DFT results

amorphous In-Ga-Zn oxide (In:Ga:Zn = 3:1:2), Ga atom (neighbours O at 1.85, 1.89, 1.92, 2.06 and 2.30 Å; nearest metal Zn at 3.05 Å; 2.83 Å from the defect) at interstitial H (charge +1; as a hydroxyl; nearest metals Zn at 2.5 Å, In at 2.7 Å, Ga at 2.8 Å, Ga at 3.0 Å and In at 3.1 Å)
functional: r²SCAN ΔSCF
remark: not checked against measurements; a learned potential made the glass; the structure isn't a minimum in HSE06; without the cell's charged background, about 0.2 eV higher per unit of positive charge
core-level Ga 2p binding-energy shift (relative to its element's mean in the defect-free film): 0.56 eV

amorphous In-Ga-Zn oxide (In:Ga:Zn = 1:4:1), metal with a share of the trapped electrons at an O vacancy holding one H (charge -1; with two electrons trapped on metals)
functional: r²SCAN ΔSCF
remark: not checked against measurements; a learned potential made the glass; without the cell's charged background, about 0.2 eV higher per unit of positive charge; some sites may ionize in a larger cell; some sites include a lasting rearrangement of the glass; most sites are probably less stable than at charge +1
core-level Ga 2p binding-energy shift (relative to its element's mean in the defect-free film, mean over 7 sites where that is Ga): -0.57 eV
core-level Ga 2p binding-energy shift (relative to its element's mean in the defect-free film, lowest of 7 sites where that is Ga): -1.01 eV
core-level Ga 2p binding-energy shift (relative to its element's mean in the defect-free film, highest of 7 sites where that is Ga): 0.17 eV

amorphous Ga2O3, Ga atom (with a share of the trapped electrons; neighbours O at 1.81, 1.93 and 1.95 Å; nearest metal Ga at 2.42 Å; 1.34 Å from the defect) at an O vacancy (charge 0; the missing O was bonded to 3 Ga; nearest metals Ga at 1.3 Å, Ga at 1.8 Å, Ga at 1.9 Å, Ga at 3.2 Å and Ga at 3.4 Å)
functional: LAK ΔSCF on r²SCAN geometries
remark: not checked against measurements; a learned potential made the glass; includes a lasting rearrangement of the glass
core-level Ga 2p binding-energy shift (relative to its element's mean in the defect-free film): -0.47 eV

Al0.25Ga0.75N grown pseudomorphically on GaN(0001), Ga atom (bonded to 4 N at 1.95 to 1.97 Å; 3.4 Å from the defect's centre; 6.1 Å into the Al0.25Ga0.75N from the interface at the N face (000-1) of GaN) at interstitial H (charge +1; 4.9 Å into the Al0.25Ga0.75N from the interface at the N face (000-1) of GaN) in a stack
functional: r²SCAN ΔSCF on HSE06 geometries
remark: atoms' shifts narrowly missed their lab check; one small model of the interface; the alloy is an ordered stand-in; includes this model's interface dipole
core-level Ga 2p binding-energy shift (relative to the mean line inside the GaN without the defect): 0.46 eV

amorphous In-Ga-Zn oxide (In:Ga:Zn = 1:3:6), Ga atom (with a share of the trapped electrons; neighbours O at 1.83, 1.83 and 1.93 Å; nearest metal Zn at 2.64 Å; 1.58 Å from the defect) at an O vacancy (charge 0; the missing O was bonded to 1 Ga and 3 Zn; nearest metals Ga at 1.6 Å, Zn at 1.6 Å, Zn at 1.9 Å, Zn at 2.5 Å and Zn at 3.3 Å)
functional: HSE06 ΔSCF on r²SCAN geometries
remark: not checked against measurements; a learned potential made the glass
core-level Ga 2p binding-energy shift (relative to its element's mean in the defect-free film): -0.38 eV

glassy InGaZnO4, Ga atom (neighbours O at 1.82, 1.84, 1.88, 2.01 and 2.28 Å; nearest metal Zn at 2.87 Å), quenched structure 2, no defects
functional: LAK ΔSCF on r²SCAN geometries
remark: not checked against measurements; a learned potential made the glass
core-level Ga 2p binding-energy shift (relative to its element's mean in the defect-free film): 0.11 eV

a-InGaO (In:Ga = 1:5), Ga atom (neighbours O at 1.86, 1.87, 1.89, 2.07 and 2.21 Å; nearest metal Ga at 2.72 Å; 3.47 Å from the defect) at interstitial H (charge +1; as a hydroxyl; nearest metals Ga at 2.3 Å, Ga at 2.6 Å, Ga at 2.6 Å, Ga at 2.7 Å and Ga at 2.9 Å)
functional: r²SCAN ΔSCF
remark: not checked against measurements; a learned potential made the glass; without the cell's charged background, about 0.2 eV higher per unit of positive charge
core-level Ga 2p binding-energy shift (relative to its element's mean in the defect-free film): 0.69 eV

amorphous 1:3:2 indium-gallium-zinc oxide, metal with a share of the trapped electrons at interstitial H (charge -1; with two electrons trapped on metals)
functional: LAK ΔSCF on r²SCAN geometries
remark: not checked against measurements; a learned potential made the glass; without the cell's charged background, about 0.2 eV higher per unit of positive charge; some sites include a lasting rearrangement of the glass; most sites are probably less stable than at charge +1
core-level Ga 2p binding-energy shift (relative to its element's mean in the defect-free film, mean over 15 sites where that is Ga): -0.49 eV
core-level Ga 2p binding-energy shift (relative to its element's mean in the defect-free film, lowest of 15 sites where that is Ga): -0.99 eV
core-level Ga 2p binding-energy shift (relative to its element's mean in the defect-free film, highest of 15 sites where that is Ga): 0.05 eV
core-level Zn 2p binding-energy shift (relative to its element's mean in the defect-free film, mean over 4 sites where that is Zn): -0.04 eV
core-level Zn 2p binding-energy shift (relative to its element's mean in the defect-free film, lowest of 4 sites where that is Zn): -0.47 eV
core-level Zn 2p binding-energy shift (relative to its element's mean in the defect-free film, highest of 4 sites where that is Zn): 0.13 eV

wurtzite zinc oxide [P63mc, #186], Ga-Mg pair (Ga_Zn–Mg_Zn), charge +1, atom: Ga with 4 O at 1.87 to 1.88 Å, part of the defect
functional: r²SCAN ΔSCF
remark: such values missed their lab check, which had only other elements
core-level Ga 2p binding-energy shift (relative to Ga on Zn's site at charge +1): 0.01 eV
initial-state part of the Ga 2p shift (relative to Ga on Zn's site at charge +1): 0.00 eV
final-state (screening) part of the Ga 2p shift (relative to Ga on Zn's site at charge +1): 0.01 eV

amorphous 4:2:3 indium-gallium-zinc oxide, Ga atom (neighbours O at 1.80, 1.83 and 1.94 Å; H at 1.58 Å; nearest metal Zn at 2.93 Å; 1.58 Å from the defect) at an O vacancy holding two H (charge +2; as one H on metal and a hydroxyl; the missing O was bonded to 1 In, 1 Ga and 2 Zn; nearest metals Ga at 1.8 Å, Zn at 2.1 Å, In at 2.5 Å, Zn at 2.9 Å and Zn at 3.5 Å)
functional: LAK ΔSCF on r²SCAN geometries
remark: not checked against measurements; a learned potential made the glass; without the cell's charged background, about 0.2 eV higher per unit of positive charge
core-level Ga 2p binding-energy shift (relative to its element's mean in the defect-free film): 0.44 eV

a-Al2O3 on a-InGa3Zn2O8, Ga atom (bonded to 4 O at 1.83 to 1.90 Å; 5.6 Å into the amorphous InGa3Zn2O8 from the interface) in a stack
functional: PBEsol ΔSCF on HSE06 geometries
remark: atoms' shifts narrowly missed their lab check; one small model of the interface
core-level Ga 2p binding-energy shift (relative to the mean line inside the amorphous InGa3Zn2O8): 0.20 eV
initial-state part of the Ga 2p shift (relative to the mean line inside the amorphous InGa3Zn2O8): 0.22 eV
final-state (screening) part of the Ga 2p shift (relative to the mean line inside the amorphous InGa3Zn2O8): -0.02 eV

amorphous 1:2:1 indium-gallium-zinc oxide, Ga atom (neighbours O at 1.83, 1.85 and 1.89 Å; H at 1.61 Å; nearest metal Ga at 2.98 Å; 1.61 Å from the defect) at an O vacancy holding one H (charge +1; as H on metal; the missing O was bonded to 1 In, 2 Ga and 1 Zn; nearest metals Ga at 1.8 Å, In at 2.0 Å, Ga at 2.5 Å, Zn at 2.6 Å and Ga at 3.7 Å)
functional: LAK ΔSCF on r²SCAN geometries
remark: not checked against measurements; a learned potential made the glass; without the cell's charged background, about 0.2 eV higher per unit of positive charge
core-level Ga 2p binding-energy shift (relative to its element's mean in the defect-free film): -0.07 eV

amorphous 1:1:2 indium-gallium-zinc oxide, Ga atom (with a share of the trapped electrons; neighbours O at 1.88, 1.90 and 1.91 Å; nearest metal Zn at 2.68 Å; 1.43 Å from the defect) at an O vacancy (charge 0; the missing O was bonded to 1 Ga and 3 Zn; nearest metals Ga at 1.4 Å, Zn at 1.7 Å, Zn at 2.0 Å, Zn at 2.2 Å and In at 2.9 Å)
functional: HSE06 ΔSCF on r²SCAN geometries
remark: not checked against measurements; a learned potential made the glass
core-level Ga 2p binding-energy shift (relative to its element's mean in the defect-free film): -0.55 eV

amorphous 2:1:2 indium-gallium-zinc oxide, Ga atom (neighbours O at 1.89, 1.90, 1.92 and 2.10 Å; H at 1.71 Å; nearest metal In at 3.11 Å; 1.71 Å from the defect) at an O vacancy holding one H (charge +1; as H on metal; the missing O was bonded to 3 In and 1 Ga; nearest metals Ga at 1.9 Å, In at 2.2 Å, In at 2.4 Å, In at 2.5 Å and Ga at 3.4 Å)
functional: LAK ΔSCF on r²SCAN geometries
remark: not checked against measurements; a learned potential made the glass; without the cell's charged background, about 0.2 eV higher per unit of positive charge
core-level Ga 2p binding-energy shift (relative to its element's mean in the defect-free film): 0.39 eV

Al2O3 on Al0.25Ga0.75N(0001), Ga atom (bonded to 1 H at 1.54 Å and 3 N at 1.97 to 1.98 Å; 0.9 Å into the Al0.25Ga0.75N from the interface at the Ga face (0001) of Al0.25Ga0.75N) in a stack
functional: HSE06 ΔSCF
remark: atoms' shifts narrowly missed their lab check; one small model of the interface; the glass has partly ordered
core-level Ga 2p binding-energy shift (relative to the mean line inside the Al0.25Ga0.75N): -0.21 eV

amorphous In-Ga oxide (In:Ga = 1:1), Ga atom (neighbours O at 1.83, 1.85, 1.86 and 1.87 Å; nearest metal Ga at 2.94 Å), defect-free, quenched sample 4
functional: r²SCAN ΔSCF
remark: not checked against measurements; a learned potential made the glass
core-level Ga 2p binding-energy shift (relative to its element's mean in the defect-free film): 0.21 eV

zinc-blende gallium arsenide, Ru on the Ga site, charge +1, atom: Ga with 4 As at 2.45 to 2.50 Å, 4.0 Å from the defect
functional: HSE06 ΔSCF on r²SCAN geometries
remark: such values missed their lab check, which had only other elements; one k-point can split like atoms by about 0.3 eV
core-level Ga 2p binding-energy shift (relative to the perfect crystal): 0.18 eV

amorphous Ga-Zn oxide (Ga:Zn = 2:1), Ga atom (neighbours O at 1.83, 1.84 and 1.88 Å; H at 1.56 Å; nearest metal Ga at 2.96 Å; 1.56 Å from the defect) at interstitial H (charge -1; as H on metal; nearest metals Ga at 1.6 Å, Ga at 2.1 Å, Ga at 2.9 Å, Zn at 3.1 Å and Zn at 3.2 Å)
functional: r²SCAN ΔSCF
remark: not checked against measurements; a learned potential made the glass; usually not the lowest form at this charge; includes a lasting rearrangement of the glass; without the cell's charged background, about 0.2 eV higher per unit of positive charge
core-level Ga 2p binding-energy shift (relative to its element's mean in the defect-free film): -0.44 eV

amorphous 2:2:1 indium-gallium-zinc oxide, Ga atom (neighbours O at 1.88, 1.89, 1.95, 2.01 and 2.08 Å; nearest metal Zn at 2.80 Å), quenched structure 6, no defects
functional: LAK ΔSCF on r²SCAN geometries
remark: not checked against measurements; a learned potential made the glass
core-level Ga 2p binding-energy shift (relative to its element's mean in the defect-free film): -0.10 eV

a-InGaO (In:Ga = 1:2), Ga atom (with a share of the trapped electrons; neighbours O at 1.89, 1.92 and 1.94 Å; nearest metal Ga at 2.72 Å; 1.59 Å from the defect) at an O vacancy (charge 0; the missing O was bonded to 1 In and 2 Ga; nearest metals Ga at 1.6 Å, Ga at 1.7 Å, In at 2.2 Å, In at 3.3 Å and Ga at 3.5 Å)
functional: LAK ΔSCF on r²SCAN geometries
remark: not checked against measurements; a learned potential made the glass
core-level Ga 2p binding-energy shift (relative to its element's mean in the defect-free film): -0.81 eV

amorphous Ga-Zn oxide (Ga:Zn = 1:1), random atom, defect-free
functional: r²SCAN ΔSCF
remark: not checked against measurements; a learned potential made the glass
core-level Ga 2p binding-energy shift (relative to its element's mean in the defect-free film, mean over 4 sites): -0.04 eV
core-level Ga 2p binding-energy shift (relative to its element's mean in the defect-free film, lowest of 4 sites): -0.38 eV
core-level Ga 2p binding-energy shift (relative to its element's mean in the defect-free film, highest of 4 sites): 0.30 eV
scatter (1σ) of the core-level Ga 2p binding-energy shift (over 4 sites): 0.29 eV
core-level O 1s binding-energy shift (relative to its element's mean in the defect-free film, mean over 16 sites): -0.15 eV
core-level O 1s binding-energy shift (relative to its element's mean in the defect-free film, lowest of 16 sites): -0.54 eV

amorphous In-Ga-Zn oxide (In:Ga:Zn = 5:1:6), Ga atom (neighbours O at 1.82, 1.83, 1.87 and 1.89 Å; nearest metal Zn at 2.93 Å), defect-free, quenched sample 1
functional: r²SCAN ΔSCF
remark: not checked against measurements; a learned potential made the glass
core-level Ga 2p binding-energy shift (relative to its element's mean in the defect-free film): 0.16 eV

a-InGaO (In:Ga = 2:1), random atom, no defects introduced
functional: HSE06 ΔSCF on r²SCAN geometries
remark: not checked against measurements; a learned potential made the glass
core-level Ga 2p binding-energy shift (relative to its element's mean in the defect-free film, mean over 4 sites): 0.03 eV
core-level Ga 2p binding-energy shift (relative to its element's mean in the defect-free film, lowest of 4 sites): -0.15 eV
core-level Ga 2p binding-energy shift (relative to its element's mean in the defect-free film, highest of 4 sites): 0.25 eV
scatter (1σ) of the core-level Ga 2p binding-energy shift (over 4 sites): 0.17 eV
core-level In 3d binding-energy shift (relative to its element's mean in the defect-free film, mean over 4 sites): -0.06 eV
core-level In 3d binding-energy shift (relative to its element's mean in the defect-free film, lowest of 4 sites): -0.10 eV

amorphous In-Ga-Zn oxide (In:Ga:Zn = 2:1:1), Ga atom (with a share of the trapped electrons; neighbours O at 1.84, 1.87 and 1.93 Å; nearest metal In at 2.81 Å; 1.62 Å from the defect) at an O vacancy (charge 0; the missing O was bonded to 2 In and 1 Ga; nearest metals Ga at 1.6 Å, In at 1.9 Å, In at 2.6 Å, Zn at 2.7 Å and Zn at 2.9 Å)
functional: LAK ΔSCF on r²SCAN geometries
remark: not checked against measurements; a learned potential made the glass
core-level Ga 2p binding-energy shift (relative to its element's mean in the defect-free film): -0.58 eV

wurtzite gallium nitride [P63mc, #186], O-H pair (O_N–H_i), charge 0, atom: Ga with 1 O at 1.92 Å and 3 N at 1.92 to 1.94 Å, 1.9 Å from the defect
functional: HSE06 ΔSCF on r²SCAN geometries
remark: such values missed their lab check, which had only other elements
core-level Ga 2p binding-energy shift (relative to the perfect crystal): 0.34 eV

CuAu-type InGaAs2, Si on the Ga site, In and Ga in alternate (001) planes (the real alloy is mostly random), charge +1, atom: Ga with 4 As at 2.47 to 2.53 Å, 4.1 Å from the defect
functional: r²SCAN ΔSCF
remark: such values missed their lab check, which had only other elements; one k-point can split like atoms by about 0.3 eV
core-level Ga 2p binding-energy shift (relative to the perfect crystal): 0.26 eV
initial-state part of the Ga 2p shift (relative to the perfect crystal): 0.27 eV
final-state (screening) part of the Ga 2p shift (relative to the perfect crystal): -0.01 eV

amorphous 2:1:3 indium-gallium-zinc oxide, Ga atom (neighbours O at 1.86, 1.91, 1.96, 1.99 and 2.02 Å; nearest metal Ga at 2.94 Å), quenched structure 1, no defects
functional: HSE06 ΔSCF on r²SCAN geometries
remark: not checked against measurements; a learned potential made the glass
core-level Ga 2p binding-energy shift (relative to its element's mean in the defect-free film): 0.03 eV

a-InGaO (In:Ga = 3:1), Ga atom (neighbours O at 1.78, 1.83, 1.87 and 1.88 Å; nearest metal In at 3.01 Å), quenched structure 4, no defects
functional: LAK ΔSCF on r²SCAN geometries
remark: not checked against measurements; a learned potential made the glass
core-level Ga 2p binding-energy shift (relative to its element's mean in the defect-free film): 0.04 eV

amorphous 1:1:4 indium-gallium-zinc oxide, Ga atom (neighbours O at 1.80, 1.85, 1.85 and 1.85 Å; nearest metal Zn at 2.90 Å), quenched structure 1, no defects
functional: HSE06 ΔSCF on r²SCAN geometries
remark: not checked against measurements; a learned potential made the glass
core-level Ga 2p binding-energy shift (relative to its element's mean in the defect-free film): -0.11 eV

amorphous 4:1:1 indium-gallium-zinc oxide, Ga atom (neighbours O at 1.79, 1.84, 1.85 and 1.92 Å; nearest metal In at 3.00 Å), quenched structure 2, no defects
functional: LAK ΔSCF on r²SCAN geometries
remark: not checked against measurements; a learned potential made the glass
core-level Ga 2p binding-energy shift (relative to its element's mean in the defect-free film): -0.14 eV

SiO2/GaN stack with interfaces on the polar GaN faces, Ga atom (bonded to 1 H at 1.54 Å and 3 O at 1.87 to 1.92 Å; bonded to the added H; 2.2 Å into the amorphous SiO2 from the interface at the N face (000-1) of GaN) at interstitial H (charge -1; 3.7 Å into the amorphous SiO2 from the interface at the N face (000-1) of GaN) in a stack
functional: r²SCAN ΔSCF on HSE06 geometries
remark: atoms' shifts narrowly missed their lab check; one small model of the interface; not converged with the cell's size
core-level Ga 2p binding-energy shift (relative to the same atom without the defect): -1.11 eV

a-SiO2 on a-InGaZnO4, Ga atom (bonded to 4 O at 1.83 to 1.90 Å; 2.4 Å from the defect's centre; 6.0 Å into the amorphous InGaZnO4 from the interface) at an O vacancy with added H (charge +3; 6.3 Å into the amorphous InGaZnO4 from the interface) in a stack
functional: PBEsol ΔSCF on HSE06 geometries
remark: atoms' shifts narrowly missed their lab check; one small model of the interface; includes a wider rearrangement of the stack; atoms move off their sites; the passivant doesn't stay bonded at the defect
core-level Ga 2p binding-energy shift (relative to the same atom without the defect): 0.83 eV
initial-state part of the Ga 2p shift (relative to the same atom without the defect): 0.80 eV
final-state (screening) part of the Ga 2p shift (relative to the same atom without the defect): 0.03 eV